DFT results

Calculations on Ba3Zn2In4 (C2/m) with DFT-r2SCAN yield a Ba 5p electron count per atom (filled states) of 6.0, a barycentre of the filled part of the Ba 5p band referenced to the Fermi energy of -13.99 eV, a Zn 3d electron count per atom (filled states) of 10, a barycentre of the filled part of the Zn 3d band referenced to the Fermi energy of -7.46 eV, an In 5s electron count per atom (filled states) of 1.4 and a barycentre of the filled part of the In 5s band referenced to the Fermi energy of -5.34 eV.

Calculations on ZrTaGa (#69) with DFT-r2SCAN yield a Ga 4p electron count per atom (filled states) of 2.5 and a barycentre of the filled part of the Ga 4p band referenced to the Fermi energy of -2.58 eV.

With DFT-r2SCAN, we obtain for CuInSn4 (#15) a Cu 3d electron count per atom (filled states) of 9.7, a barycentre of the filled part of the Cu 3d band referenced to the Fermi energy of -3.66 eV, an In 5s electron count per atom (filled states) of 1.3, a barycentre of the filled part of the In 5s band referenced to the Fermi energy of -4.99 eV, an In 5p electron count per atom (filled states) of 1.8 and a barycentre of the filled part of the In 5p band referenced to the Fermi energy of -3.93 eV.

With DFT-r2SCAN, we obtain for Ba3Zn2Si2 (#12) a Ba 5p electron count per atom (filled states) of 6.0, a barycentre of the filled part of the Ba 5p band referenced to the Fermi energy of -14.00 eV, a Zn 3d electron count per atom (filled states) of 10, a barycentre of the filled part of the Zn 3d band referenced to the Fermi energy of -7.45 eV, a Si 3p electron count per atom (filled states) of 3.9 and a barycentre of the filled part of the Si 3p band referenced to the Fermi energy of -1.86 eV.

Calculations on C40H24F4N2O8Ru2 (P-1) with r²SCAN+rVV10 yield a N 2p electron count per atom (filled states) of 3.3, a barycentre of the filled part of the N 2p band referenced to the Fermi energy of -5.67 eV, a H 1s electron count per atom (filled states) of 0.6, a barycentre of the filled part of the H 1s band referenced to the Fermi energy of -7.37 eV, a Ru 4d electron count per atom (filled states) of 6.3 and a barycentre of the filled part of the Ru 4d band referenced to the Fermi energy of -2.83 eV.

Calculations on HfAsH (#187) with DFT-r2SCAN yield a Hf 5d electron count per atom (filled states) of 3.0, an occupied Hf 5d band center relative to the valence band maximum of -3.98 eV, an As 4s electron count per atom (filled states) of 1.5, an occupied As 4s band center relative to the valence band maximum of -11.61 eV, an As 4p electron count per atom (filled states) of 3.7 and an occupied As 4p band center relative to the valence band maximum of -3.36 eV.

With r²SCAN+rVV10, we obtain for Rb4HgAs2 (#166) an As 4p electron count per atom (filled states) of 4.6 and an occupied As 4p band center relative to the valence band maximum of -0.81 eV.

Calculations on YZnTe2 (Amm2) with r²SCAN+rVV10 yield an Y 4d electron count per atom (filled states) of 2.2, a Zn 3d electron count per atom (filled states) of 10, a barycentre of the filled part of the Zn 3d band referenced to the Fermi energy of -7.53 eV, a Te 5s electron count per atom (filled states) of 1.8, a barycentre of the filled part of the Te 5s band referenced to the Fermi energy of -11.76 eV and a Te 5p electron count per atom (filled states) of 4.7.

Calculations on CsAgB2Br8 (#147) with r²SCAN+rVV10 yield a Cs 5p electron count per atom (filled states) of 6.0, an occupied Cs 5p band center relative to the valence band maximum of -6.87 eV, an Ag 4d electron count per atom (filled states) of 9.9, an occupied Ag 4d band center relative to the valence band maximum of -2.03 eV, a B 2p electron count per atom (filled states) of 2.2 and a Br 4p electron count per atom (filled states) of 5.2.

With DFT-r2SCAN, we obtain for Sr2Pt4In3 (#64) a Pt 5d electron count per atom (filled states) of 9.2, a barycentre of the filled part of the Pt 5d band referenced to the Fermi energy of -3.07 eV, an In 5s electron count per atom (filled states) of 1.3, a barycentre of the filled part of the In 5s band referenced to the Fermi energy of -6.09 eV, an In 5p electron count per atom (filled states) of 2.3 and a barycentre of the filled part of the In 5p band referenced to the Fermi energy of -3.24 eV.

Calculations on La6AgAu5 (#71) with DFT-r2SCAN yield a La 5d electron count per atom (filled states) of 2.2, a barycentre of the filled part of the La 5d band referenced to the Fermi energy of -2.28 eV, a La 4f electron count per atom (filled states) of 0.2, a barycentre of the filled part of the La 4f band referenced to the Fermi energy of -1.99 eV, an Ag 4d electron count per atom (filled states) of 9.7 and a barycentre of the filled part of the Ag 4d band referenced to the Fermi energy of -5.05 eV.

With r²SCAN+U, we obtain for LiLaNpO5 (#15) a Np 5f electron count per atom (filled states) of 3.6, an occupied Np 5f band center relative to the valence band maximum of -1.46 eV, an O 2p electron count per atom (filled states) of 4.6 and an occupied O 2p band center relative to the valence band maximum of -2.20 eV.

With r²SCAN+rVV10, we obtain for C24H38N4NiO4P2S4 (P-1) a N 2p electron count per atom (filled states) of 3.2, an occupied N 2p band center relative to the valence band maximum of -5.06 eV, a H 1s electron count per atom (filled states) of 0.7, an occupied H 1s band center relative to the valence band maximum of -5.79 eV, a Ni 3d electron count per atom (filled states) of 8.4 and an occupied Ni 3d band center relative to the valence band maximum of -2.01 eV.

With r²SCAN+U, we obtain for Sr2CoScO6 (C2/m) a Co 3d electron count per atom (filled states) of 6.8, a barycentre of the filled part of the Co 3d band referenced to the Fermi energy of -4.23 eV, a Sc 3d electron count per atom (filled states) of 1.3, a barycentre of the filled part of the Sc 3d band referenced to the Fermi energy of -2.80 eV, an O 2p electron count per atom (filled states) of 5.0 and a barycentre of the filled part of the O 2p band referenced to the Fermi energy of -2.19 eV.

Calculations on YTiO3Br (#12) with DFT-r2SCAN yield an Y 4d electron count per atom (filled states) of 1.2, an occupied Y 4d band center relative to the valence band maximum of -2.41 eV, a Ti 3d electron count per atom (filled states) of 1.9, an occupied Ti 3d band center relative to the valence band maximum of -3.09 eV, an O 2p electron count per atom (filled states) of 4.9 and an occupied O 2p band center relative to the valence band maximum of -2.20 eV.

With DFT-r2SCAN, we obtain for NaCu(IO3)3 (#2) a Cu 3d electron count per atom (filled states) of 9.2, an occupied Cu 3d band center relative to the valence band maximum of -2.16 eV, an I 5p electron count per atom (filled states) of 2.2, an occupied I 5p band center relative to the valence band maximum of -5.95 eV, an O 2p electron count per atom (filled states) of 4.9 and an occupied O 2p band center relative to the valence band maximum of -3.33 eV.